According to r2SCAN+rVV10 on rev-vdW-DF2 geometries, an ordered monolayer of the phosphonic acid C6H7O3P (R-PO(OH)2 → RPO3* + H2, R = phenyl) on bare Pt(111) substrate (coverage 4.28 molecules nm⁻², 2 per surface cell) (remark: this kind of calculation missed its lab check; such changes were mostly too negative) has a change in work function on coating of -1.71 eV.

According to BEEF-vdW on rev-vdW-DF2 geometries, an ordered monolayer of the carboxylic acid C12H24O3 (R-COOH → RCOO* + ½ H2, R = 11-hydroxyundecyl) on bare Ni(111) (5.5 molecules per nm², 2 per cell) (remark: this kind of calculation missed its lab check; such changes were mostly too negative) has a change in work function on coating of -1.46 eV.

At the optB88-vdW on rev-vdW-DF2 geometries level, an ordered monolayer of the phosphonic acid C12H24F3O3P (R-PO(OH)2 → RPO3H* + ½ H2, R = 12,12,12-trifluorododecyl) on bare NiAl(110) (2.89 molecules per nm², 1 per cell) (remark: this kind of calculation missed its lab check; such changes were mostly too negative; noisy by about 0.05 eV) shows a change in work function on coating of -1.15 eV.

At the optB88-vdW on rev-vdW-DF2 geometries level, an ordered monolayer of the thiol C6H6S (R-SH → RS* + H*, R = phenyl, H* on a surface anion) on bare tetragonal SrTiO3(001), SrO-ended (coverage 4.95 molecules nm⁻², 3 per surface cell) (remark: this kind of calculation missed its lab check; such changes were mostly too negative; protons moved, so the layer isn't quite the equation's product) shows a change in work function on coating (the step in the vacuum level, with no band bending) of 2.30 eV.

According to rev-vdW-DF2, an ordered monolayer of the amine C10H6F17N (R-NH2 → RNH2*, R = 1H,1H,2H,2H-perfluorodecyl) on unmodified MgO (100) surface (coverage 3.79 molecules nm⁻², 2 per surface cell) (remark: this kind of calculation missed its lab check; such changes were mostly too negative) has a change in work function on coating (the step in the vacuum level, with no band bending) of -0.40 eV.

According to optB88-vdW on rev-vdW-DF2 geometries, an ordered monolayer of the phosphonic acid C11H26NO3P (R-PO(OH)2 → RPO3H* + ½ H2, R = 11-aminoundecyl) on bare Au(111) substrate (coverage 3.43 molecules nm⁻², 1 per surface cell) (remark: this kind of calculation missed its lab check; such changes were mostly too negative; noisy by about 0.05 eV; without the herringbone reconstruction) has a change in work function on coating of -1.15 eV.

According to rev-vdW-DF2, an ordered monolayer of the phosphonic acid C12H11O3P (R-PO(OH)2 → RPO3H* + H*, R = biphenyl-4-yl, H* on a surface anion) on clean wurtzite ZnO(10-10) slab (coverage 2.98 molecules nm⁻², 1 per surface cell) (remark: this kind of calculation missed its lab check; such changes were mostly too negative) has a change in work function on coating (the step in the vacuum level, with no band bending) of -0.55 eV.

At the optB88-vdW on rev-vdW-DF2 geometries level, an ordered monolayer of the amine C8H19N (R-NH2 → RNH2*, R = octyl) on bare β-Mo2N(001) (5.54 molecules per nm², 1 per cell) (remark: this kind of calculation missed its lab check; r2SCAN+rVV10's magnetism here may be an artefact; such changes were mostly too negative; noisy by about 0.05 eV; its size may be too small, as electrons can leak through the layer) shows a change in work function on coating of -2.52 eV.

According to rev-vdW-DF2, an ordered monolayer of the carboxylic acid C13H10O2 (R-COOH → RCOO* + ½ H2, R = biphenyl-4-yl) on bare Al(111) substrate (coverage 4.84 molecules nm⁻², 2 per surface cell) (remark: this kind of calculation missed its lab check; such changes were mostly too negative; a thicker slab binds a little more weakly) has a change in work function on coating of -1.58 eV.

At the rev-vdW-DF2 level, an ordered monolayer of the thiol C4H10S (R-SH → RS* + ½ H2, R = butyl) on bare Ru(10-10) substrate (coverage 3.49 molecules nm⁻², 2 per surface cell) (remark: this kind of calculation missed its lab check; such changes were mostly too negative) shows a change in work function on coating of -1.35 eV.

According to rev-vdW-DF2, an ordered monolayer of the carboxylic acid C7HF5O2 (R-COOH → RCOO* + ½ H2, R = pentafluorophenyl) on bare Rh(111) substrate (coverage 2.68 molecules nm⁻², 1 per surface cell) (remark: this kind of calculation missed its lab check; such changes were mostly too negative) has a change in work function on coating of 0.08 eV.

At the optB88-vdW on rev-vdW-DF2 geometries level, an ordered monolayer of the thiol C8H18S (R-SH → RS* + H*, R = octyl, H* on a surface anion) on unmodified RuO₂ (110) surface (coverage 2.55 molecules nm⁻², 1 per surface cell) (remark: this kind of calculation missed its lab check; r2SCAN+rVV10's magnetism here may be an artefact; such changes were mostly too negative; noisy by about 0.05 eV; without spin, though the layer may be magnetic) shows a change in work function on coating of -0.82 eV.

At the BEEF-vdW on rev-vdW-DF2 geometries level, an ordered monolayer of the thiol C6H5F9S (R-SH → RS* + H*, R = 1H,1H,2H,2H-perfluorohexyl, H* on a surface anion) on unmodified AlN (10-10) surface (coverage 3.24 molecules nm⁻², 1 per surface cell) (remark: this kind of calculation missed its lab check; such changes were mostly too negative) shows a change in work function on coating (the step in the vacuum level, with no band bending) of 0.73 eV.

According to rev-vdW-DF2, an ordered monolayer of the thiol C6H5F9S (R-SH → RS* + H*, R = 1H,1H,2H,2H-perfluorohexyl, H* on a surface anion) on unmodified GaN (10-10) surface (coverage 2.43 molecules nm⁻², 2 per surface cell) (remark: this kind of calculation missed its lab check; such changes were mostly too negative) has a change in work function on coating (the step in the vacuum level, with no band bending) of -0.05 eV.

According to rev-vdW-DF2, an ordered monolayer of the alcohol C8H18O (R-OH → RO* + H*, R = octyl, H* on a surface anion) on bare monoclinic ZrO2(001) (3.73 molecules per nm², 1 per cell) (remark: this kind of calculation missed its lab check; such changes were mostly too negative; the surface may rebuild to a lower form) has a change in work function on coating (the step in the vacuum level, with no band bending) of -1.17 eV.

According to rev-vdW-DF2, an ordered monolayer of the carboxylic acid C19H38O2 (R-COOH → RCOO* + ½ H2, R = octadecyl) on bare CoSi2(111), ending in a Si-Co-Si trilayer (coverage 4.1 molecules nm⁻², 2 per surface cell) (remark: this kind of calculation missed its lab check; such changes were mostly too negative) has a change in work function on coating of -2.49 eV.